Relaxed structures from a DFT study of a Ga vacancy near the interface of pseudomorphic Al0.25Ga0.75N on GaN(0001)

They can include metastable forms and reference structures, such as a clean host or a free molecule. Learned potentials proposed many of the starting structures, and made any amorphous part.

A periodic cell (Al40Ga279N320, charge +2, net moment 1 μB), relaxed in HSE06:
639
Lattice="12.7344 11.0283 0 -12.7344 11.0283 0 0 0 25.7721" pbc="T T T"
N 9.516 12.884 0.646
N 1.538 4.518 0.704
N 4.716 4.511 0.728
N -4.803 4.6 0.699
N -1.627 4.6 0.69
N -6.365 7.348 0.665
N -0.004 7.34 0.659
N 3.166 7.32 0.711
N 6.35 7.327 0.668
N -3.187 7.357 0.706
N -7.909 10.084 0.72
N -4.756 10.114 0.711
N -1.586 10.111 0.707
N 1.595 10.103 0.707
N 4.766 10.096 0.708
N 7.957 10.107 0.704
N 11.174 10.186 0.704
N -6.39 12.863 0.717
N -3.184 12.88 0.667
N -0.001 12.879 0.709
N 3.176 12.871 0.664
N 6.352 12.868 0.705
N -4.79 15.625 0.715
N 1.584 15.648 0.713
N 4.762 15.632 0.707
N -1.583 15.657 0.713
N -3.174 18.411 0.713
N 3.176 18.417 0.716
N 0.038 18.48 0.686
N -10.991 10.437 0.895
N -9.764 12.571 0.857
Ga -0.082 3.588 1.26
Ga -3.219 3.683 1.317
Ga -4.778 6.432 1.331
Ga -1.593 6.438 1.327
Ga 1.562 6.408 1.328
Ga 4.76 6.403 1.334
Ga -6.313 9.16 1.346
Ga -3.167 9.191 1.347
Ga 0.004 9.181 1.33
Ga 3.177 9.173 1.343
Ga 6.358 9.172 1.329
Ga 9.555 9.222 1.342
Ga 1.593 11.948 1.331
Ga 4.758 11.943 1.33
Ga 7.944 11.948 1.326
Ga -4.754 11.952 1.337
Ga -1.592 11.954 1.333
Ga 11.16 12.056 1.252
Ga -3.179 14.715 1.335
Ga -0.001 14.714 1.348
Ga 3.174 14.702 1.334
Ga 6.35 14.703 1.342
Ga -4.777 17.472 1.334
Ga -1.574 17.501 1.335
Ga 1.59 17.481 1.347
Ga 4.786 17.462 1.336
Ga 3.103 3.639 1.382
Ga -9.448 9.176 1.392
Ga -7.89 11.874 1.383
Ga -6.372 14.699 1.359
Ga -0.009 20.304 1.378
N -10.726 11.709 1.493
N -10.958 11.85 2.887
N 0.01 3.646 3.224
N 11.168 11.951 3.219
N -3.183 3.668 3.271
N 3.186 3.655 3.298
N -4.766 6.425 3.287
N -1.581 6.421 3.281
N 1.591 6.412 3.28
N 4.779 6.418 3.286
N -9.496 9.163 3.313
N -6.336 9.174 3.297
N -3.167 9.182 3.297
N 0.008 9.178 3.286
N 3.186 9.176 3.294
N 6.372 9.181 3.284
N 9.566 9.2 3.288
N -7.903 11.92 3.306
N -4.752 11.943 3.291
N -1.583 11.945 3.288
N 1.598 11.943 3.288
N 4.776 11.94 3.286
N 7.968 11.943 3.28
N -6.358 14.699 3.304
N -3.175 14.707 3.29
N 0.005 14.706 3.298
N 3.186 14.7 3.289
N 6.37 14.696 3.293
N -4.768 17.466 3.288
N -1.578 17.474 3.287
N 1.6 17.465 3.297
N 4.792 17.452 3.289
N 0.018 20.229 3.296
Ga -0.029 1.851 3.848
Ga -4.775 4.588 3.926
Ga -1.597 4.587 3.904
Ga 1.586 4.586 3.917
Ga 4.791 4.594 3.936
Ga -6.349 7.336 3.941
Ga -3.174 7.343 3.929
Ga 0.005 7.346 3.928
Ga 3.185 7.341 3.925
Ga 6.37 7.348 3.93
Ga -11.096 10.049 3.883
Ga -4.748 10.104 3.938
Ga -1.577 10.106 3.93
Ga 1.597 10.104 3.927
Ga 4.778 10.102 3.925
Ga 7.959 10.105 3.924
Ga 11.146 10.118 3.917
Ga -9.47 12.859 3.885
Ga -6.319 12.868 3.949
Ga -3.163 12.869 3.935
Ga 0.009 12.864 3.929
Ga 3.187 12.86 3.931
Ga 6.368 12.858 3.925
Ga 9.549 12.867 3.908
Ga -4.761 15.628 3.932
Ga -1.584 15.628 3.929
Ga 1.597 15.617 3.933
Ga 4.78 15.611 3.931
Ga 3.205 18.344 3.947
Ga -3.177 18.385 3.927
Ga 0.009 18.371 3.939
Ga -7.907 10.083 3.963
N 0.041 1.812 5.79
N -11.123 10.121 5.822
N -9.549 12.843 5.823
N -4.766 4.586 5.878
N -1.577 4.577 5.857
N 1.596 4.582 5.861
N 4.78 4.584 5.881
N -6.357 7.344 5.89
N -3.173 7.342 5.881
N 0.008 7.343 5.878
N 3.188 7.341 5.877
N 6.371 7.345 5.881
N -7.939 10.1 5.896
N -4.762 10.105 5.889
N -1.582 10.105 5.883
N 1.598 10.104 5.881
N 4.781 10.102 5.879
N 7.966 10.104 5.875
N 11.154 10.111 5.861
N -6.354 12.862 5.891
N -3.174 12.866 5.887
N 0.007 12.864 5.883
N 3.191 12.862 5.884
N 6.377 12.86 5.878
N 9.57 12.857 5.858
N -4.768 15.623 5.884
N -1.584 15.627 5.883
N 1.599 15.622 5.885
N 4.782 15.619 5.884
N -3.175 18.382 5.878
N 0.011 18.384 5.882
N 3.193 18.374 5.89
Ga -3.175 3.668 6.511
Ga 0.012 3.662 6.497
Ga 3.188 3.665 6.503
Ga -4.763 6.423 6.526
Ga -1.582 6.421 6.515
Ga 1.597 6.426 6.517
Ga 4.779 6.428 6.523
Ga -9.536 9.183 6.519
Ga -6.344 9.179 6.537
Ga -3.168 9.182 6.526
Ga 0.009 9.185 6.522
Ga 3.189 9.184 6.52
Ga 6.372 9.186 6.52
Ga 9.556 9.189 6.518
Ga -11.124 11.937 6.508
Ga -7.943 11.939 6.519
Ga -4.759 11.942 6.533
Ga -1.581 11.943 6.526
Ga 1.598 11.942 6.523
Ga 4.782 11.941 6.521
Ga 7.968 11.942 6.514
Ga 11.159 11.942 6.497
Ga -6.355 14.703 6.53
Ga -3.174 14.705 6.526
Ga 0.006 14.701 6.525
Ga 3.19 14.699 6.525
Ga 6.374 14.697 6.523
Ga -4.768 17.461 6.523
Ga -1.586 17.462 6.525
Ga 1.599 17.455 6.53
Ga 4.788 17.452 6.532
Ga 0.012 20.222 6.504
N 0.007 3.66 8.449
N 11.159 11.948 8.447
N -3.176 3.67 8.462
N 3.188 3.664 8.454
N -4.768 6.427 8.476
N -1.585 6.422 8.467
N 1.597 6.422 8.468
N 4.779 6.427 8.473
N -9.548 9.19 8.468
N -6.359 9.186 8.483
N -3.176 9.184 8.48
N 0.006 9.183 8.475
N 3.189 9.183 8.475
N 6.374 9.187 8.473
N 9.561 9.191 8.47
N -11.135 11.943 8.451
N -7.956 11.946 8.466
N -4.769 11.943 8.482
N -1.586 11.943 8.478
N 1.597 11.943 8.476
N 4.782 11.943 8.474
N 7.969 11.944 8.466
N -6.361 14.701 8.48
N -3.178 14.704 8.478
N 0.005 14.703 8.48
N 3.189 14.702 8.477
N 6.373 14.7 8.476
N -4.769 17.46 8.475
N -1.585 17.463 8.475
N 1.597 17.46 8.478
N 4.781 17.458 8.481
N 0.012 20.222 8.455
Ga 0.008 1.831 9.11
Ga -4.767 4.589 9.114
Ga -1.585 4.586 9.106
Ga 1.598 4.586 9.105
Ga 4.777 4.59 9.112
Ga -6.359 7.346 9.12
Ga -3.175 7.344 9.116
Ga 0.006 7.345 9.11
Ga 3.187 7.345 9.114
Ga 6.372 7.349 9.114
Ga -11.137 10.108 9.114
Ga -7.952 10.107 9.115
Ga -4.767 10.106 9.123
Ga -1.583 10.106 9.118
Ga 1.596 10.105 9.116
Ga 4.781 10.105 9.114
Ga 7.964 10.107 9.112
Ga 11.153 10.11 9.105
Ga -9.545 12.862 9.112
Ga -6.361 12.862 9.118
Ga -3.176 12.865 9.118
Ga 0.006 12.862 9.118
Ga 3.189 12.862 9.114
Ga 6.374 12.86 9.113
Ga 9.56 12.862 9.103
Ga -4.768 15.623 9.12
Ga -1.587 15.624 9.119
Ga 1.598 15.621 9.119
Ga 4.78 15.619 9.119
Ga -3.178 18.379 9.116
Ga 0.006 18.382 9.111
Ga 3.189 18.376 9.118
N 0.005 1.831 11.062
N -4.768 4.593 11.068
N -1.588 4.59 11.061
N 1.596 4.59 11.06
N 4.772 4.592 11.067
N -6.364 7.35 11.07
N -3.179 7.345 11.07
N 0.003 7.347 11.062
N 3.185 7.345 11.069
N 6.369 7.349 11.065
N -11.142 10.111 11.066
N -7.955 10.11 11.069
N -4.774 10.109 11.076
N -1.586 10.108 11.072
N 1.592 10.108 11.07
N 4.78 10.107 11.069
N 7.96 10.108 11.067
N 11.15 10.111 11.06
N -9.55 12.863 11.061
N -6.366 12.861 11.072
N -3.181 12.866 11.07
N 0.002 12.863 11.073
N 3.186 12.865 11.066
N 6.371 12.861 11.068
N 9.557 12.862 11.056
N -4.772 15.624 11.074
N -1.592 15.626 11.073
N 1.596 15.625 11.073
N 4.776 15.623 11.073
N -3.181 18.378 11.07
N 0.003 18.383 11.063
N 3.186 18.379 11.071
Ga -3.179 3.67 11.707
Ga 0.003 3.672 11.697
Ga 3.185 3.671 11.711
Ga -4.774 6.431 11.712
Ga -1.586 6.429 11.708
Ga 1.592 6.429 11.708
Ga 4.779 6.431 11.711
Ga -9.548 9.19 11.703
Ga -6.365 9.187 11.714
Ga -3.18 9.187 11.702
Ga 0.003 9.184 11.71
Ga 3.186 9.187 11.699
Ga 6.37 9.186 11.71
Ga 9.555 9.19 11.697
Ga -11.138 11.947 11.714
Ga -7.959 11.947 11.714
Ga -4.771 11.947 11.715
Ga -1.591 11.947 11.714
Ga 1.596 11.946 11.711
Ga 4.776 11.946 11.71
Ga 7.965 11.946 11.707
Ga 11.144 11.946 11.709
Ga -6.366 14.703 11.702
Ga -3.181 14.702 11.715
Ga 0.002 14.704 11.702
Ga 3.185 14.7 11.713
Ga 6.37 14.701 11.699
Ga -4.775 17.462 11.713
Ga -1.587 17.463 11.713
Ga 1.591 17.463 11.713
Ga 4.779 17.461 11.714
Ga 0.002 20.217 11.712
N 0 3.674 13.645
N -3.185 9.19 13.649
N 3.183 9.188 13.647
N 9.552 9.191 13.646
N 6.366 14.704 13.646
N -3.183 3.64 13.667
N 3.182 3.639 13.671
N -1.562 6.448 13.669
N 1.561 6.447 13.669
N 4.804 6.448 13.672
N -4.807 6.45 13.672
N -9.553 9.193 13.65
N -6.37 9.157 13.674
N -0.001 9.154 13.671
N 6.367 9.154 13.671
N -11.113 11.965 13.673
N -7.991 11.965 13.674
N -4.748 11.966 13.675
N -1.623 11.965 13.674
N 1.621 11.964 13.672
N 4.744 11.964 13.67
N 7.99 11.964 13.668
N 11.113 11.964 13.669
N -6.369 14.704 13.65
N -3.185 14.671 13.675
N -0.001 14.706 13.65
N 3.182 14.67 13.673
N -4.806 17.479 13.674
N -1.562 17.481 13.673
N 1.56 17.481 13.673
N 4.803 17.48 13.674
N 0 20.186 13.672
Ga -0.001 1.84 14.291
Ga -4.778 4.594 14.286
Ga -1.591 4.593 14.287
Ga 1.589 4.593 14.29
Ga 4.775 4.593 14.292
Al -6.369 7.353 14.276
Ga -3.184 7.353 14.287
Al 0 7.35 14.273
Ga 3.182 7.352 14.289
Al 6.366 7.351 14.276
Ga -11.142 10.109 14.294
Ga -7.963 10.11 14.294
Ga -4.775 10.109 14.291
Ga -1.594 10.108 14.289
Ga 1.593 10.107 14.287
Ga 4.773 10.107 14.287
Ga 7.96 10.108 14.287
Ga 11.14 10.108 14.29
Al -9.552 12.866 14.28
Ga -6.369 12.869 14.294
Al -3.185 12.867 14.278
Ga -0.001 12.869 14.289
Al 3.182 12.866 14.274
Ga 6.366 12.868 14.286
Al 9.55 12.866 14.273
Ga -4.779 15.623 14.292
Ga -1.591 15.624 14.291
Ga 1.589 15.624 14.29
Ga 4.775 15.623 14.288
Ga -3.184 18.383 14.291
Al -0.001 18.382 14.278
Ga 3.182 18.384 14.293
N -4.81 4.579 16.244
N -1.565 4.578 16.245
N 1.558 4.577 16.249
N -6.373 7.357 16.174
N -3.188 7.389 16.245
N -0.003 7.352 16.17
N 3.179 7.386 16.248
N 6.362 7.351 16.173
N -4.751 10.095 16.25
N -1.626 10.094 16.246
N 1.618 10.093 16.245
N 4.741 10.092 16.245
N 7.986 10.092 16.247
N 11.109 10.093 16.25
N -9.556 12.867 16.178
N -3.189 12.869 16.175
N -0.004 12.905 16.247
N 3.179 12.869 16.17
N 6.362 12.903 16.244
N 9.547 12.867 16.17
N 1.557 15.611 16.249
N 4.8 15.61 16.246
N -0.004 18.385 16.176
N -0.005 1.874 16.251
N 4.8 4.577 16.252
N -11.117 10.095 16.254
N -7.995 10.095 16.254
N -6.374 12.903 16.253
N -4.812 15.607 16.252
N -1.566 15.61 16.25
N -3.187 18.417 16.25
N 3.178 18.421 16.252
Ga -3.189 3.67 16.845
Al -0.005 3.679 16.846
Ga -4.788 6.44 16.845
Ga -1.589 6.44 16.845
Ga 1.581 6.437 16.85
Al -3.188 9.193 16.843
Ga -0.004 9.183 16.846
Al 3.179 9.19 16.843
Ga 6.362 9.182 16.848
Al 9.547 9.192 16.848
Ga -1.603 11.954 16.848
Ga 1.594 11.953 16.846
Ga 4.762 11.952 16.845
Ga 7.96 11.952 16.845
Ga 11.129 11.952 16.849
Al -0.005 14.708 16.846
Ga 3.178 14.699 16.847
Al 6.361 14.707 16.841
Ga 3.178 3.668 16.855
Ga 4.778 6.437 16.852
Al -9.556 9.194 16.854
Ga -6.373 9.186 16.853
Ga -11.14 11.954 16.855
Ga -7.972 11.954 16.858
Ga -4.774 11.955 16.853
Al -6.373 14.706 16.852
Ga -3.188 14.699 16.852
Ga -4.787 17.467 16.851
Ga -1.588 17.469 16.853
Ga 1.58 17.47 16.854
Ga 4.776 17.469 16.85
Ga -0.004 20.214 16.855
N -0.008 3.681 18.743
N -3.191 9.196 18.738
N 3.177 9.19 18.738
N 9.546 9.194 18.745
N -0.007 14.71 18.742
N 6.356 14.709 18.735
N -3.193 3.642 18.805
N 3.174 3.638 18.82
N 1.553 6.45 18.813
N 4.8 6.449 18.815
N -4.818 6.458 18.805
N -1.567 6.456 18.805
N -9.56 9.2 18.753
N -6.378 9.161 18.816
N -0.006 9.155 18.806
N 6.36 9.152 18.809
N -11.12 11.971 18.82
N -8.003 11.97 18.823
N -4.753 11.973 18.815
N -1.632 11.971 18.809
N 1.616 11.969 18.806
N 4.733 11.967 18.805
N 7.981 11.968 18.806
N 11.1 11.968 18.812
N -6.378 14.706 18.751
N -3.19 14.673 18.813
N 3.174 14.672 18.808
N -4.814 17.483 18.813
N -1.563 17.488 18.816
N 1.552 17.489 18.818
N 4.797 17.488 18.812
N -0.005 20.19 18.82
Ga -0.014 1.852 19.405
Ga -4.794 4.597 19.401
Ga -1.597 4.597 19.403
Ga 1.578 4.592 19.417
Ga 4.771 4.591 19.421
Al -6.376 7.358 19.408
Ga -3.192 7.365 19.402
Al -0.007 7.355 19.405
Ga 3.177 7.361 19.41
Al 6.359 7.352 19.411
Ga -11.144 10.114 19.421
Ga -7.974 10.111 19.423
Ga -4.775 10.111 19.409
Ga -1.604 10.11 19.406
Ga 1.592 10.108 19.406
Ga 4.761 10.107 19.406
Ga 7.956 10.107 19.407
Ga 11.129 10.11 19.416
Al -9.562 12.869 19.422
Ga -6.378 12.876 19.421
Al -3.191 12.871 19.411
Ga -0.007 12.878 19.408
Al 3.175 12.87 19.405
Ga 6.355 12.878 19.403
Al 9.537 12.87 19.404
Ga -4.789 15.622 19.414
Ga -1.591 15.626 19.412
Ga 1.578 15.625 19.41
Ga 4.772 15.625 19.406
Ga -3.19 18.391 19.413
Al -0.006 18.389 19.419
Ga 3.176 18.396 19.419
N 6.355 7.348 21.306
N -6.379 7.361 21.301
N -0.007 7.354 21.299
N -9.574 12.863 21.328
N -3.194 12.873 21.305
N 3.172 12.872 21.298
N 9.533 12.871 21.298
N -0.006 18.401 21.32
N -0.023 1.886 21.372
N -4.825 4.584 21.362
N -1.575 4.584 21.367
N 1.551 4.57 21.39
N 4.787 4.568 21.392
N -3.195 7.397 21.364
N 3.175 7.387 21.374
N -11.12 10.112 21.398
N -8.004 10.1 21.397
N -4.751 10.098 21.372
N -1.63 10.096 21.367
N 1.617 10.093 21.368
N 4.734 10.091 21.369
N 7.981 10.091 21.37
N 11.107 10.099 21.389
N -6.387 12.903 21.391
N -0.009 12.911 21.37
N 6.351 12.909 21.364
N -4.82 15.606 21.378
N -1.567 15.617 21.377
N 1.55 15.617 21.373
N 4.793 15.615 21.369
N -3.191 18.423 21.378
N 3.173 18.438 21.389
Ga -3.205 3.677 21.955
Al -0.023 3.683 21.968
Ga 3.169 3.657 21.996
Ga -4.793 6.444 21.962
Ga -1.597 6.448 21.959
Ga 1.574 6.44 21.968
Ga 4.771 6.434 21.976
Al -9.564 9.207 21.994
Ga -6.37 9.187 21.969
Al -3.189 9.197 21.967
Ga -0.007 9.186 21.965
Al 3.175 9.191 21.97
Ga 6.355 9.181 21.968
Al 9.54 9.196 21.973
Ga -11.175 11.973 21.975
Ga -7.986 11.957 21.994
Ga -4.776 11.957 21.973
Ga -1.606 11.957 21.968
Ga 1.589 11.955 21.967
Ga 4.754 11.953 21.965
Ga 7.945 11.954 21.96
Ga 11.114 11.965 21.964
Al -6.377 14.707 21.981
Ga -3.19 14.703 21.973
Al -0.008 14.711 21.972
Ga 3.172 14.701 21.968
Al 6.351 14.71 21.964
Ga -4.79 17.468 21.972
Ga -1.59 17.476 21.978
Ga 1.577 17.473 21.976
Ga 4.773 17.474 21.97
Ga -0.001 20.226 21.988
N -3.211 3.648 23.914
N -0.036 3.689 23.873
N 1.547 6.441 23.932
N 4.796 6.431 23.941
N -4.82 6.462 23.922
N -1.572 6.466 23.919
N 6.357 9.142 23.93
N -9.578 9.23 23.916
N -6.37 9.158 23.931
N -3.188 9.199 23.863
N -0.005 9.15 23.925
N 3.175 9.181 23.867
N 9.55 9.202 23.872
N -4.757 11.976 23.937
N -1.635 11.973 23.928
N 1.616 11.969 23.927
N 4.725 11.965 23.925
N 7.967 11.968 23.92
N 11.074 11.986 23.936
N -6.38 14.704 23.88
N -3.187 14.677 23.934
N -0.007 14.715 23.869
N 3.17 14.671 23.928
N 6.347 14.71 23.86
N -4.812 17.485 23.934
N -1.548 17.508 23.944
N 1.551 17.499 23.94
N 4.795 17.498 23.933
N 3.157 3.587 23.994
N -11.198 12.014 23.975
N -8.042 11.974 23.986
N 0.024 20.226 23.984
Ga -4.805 4.603 24.517
Ga -1.631 4.617 24.51
Ga 1.563 4.588 24.521
Ga 4.761 4.572 24.54
Al 6.356 7.343 24.539
Al -6.372 7.356 24.535
Ga -3.195 7.368 24.522
Al -0.01 7.354 24.53
Ga 3.173 7.35 24.528
Ga -7.95 10.103 24.538
Ga -4.768 10.113 24.527
Ga -1.597 10.112 24.524
Ga 1.59 10.108 24.525
Ga 4.76 10.104 24.525
Ga 7.947 10.109 24.521
Ga 11.125 10.127 24.521
Ga -11.137 10.191 24.547
Ga -6.38 12.875 24.532
Al -3.188 12.876 24.537
Ga -0.007 12.878 24.526
Al 3.171 12.869 24.535
Ga 6.343 12.875 24.521
Al 9.504 12.884 24.52
Ga -4.785 15.625 24.531
Ga -1.588 15.637 24.529
Ga 1.579 15.63 24.529
Ga 4.763 15.628 24.524
Ga -3.188 18.395 24.529
Ga 3.173 18.397 24.53
Ga -0.089 1.891 24.586
Al -9.628 12.814 24.574
Al 0.009 18.411 24.553
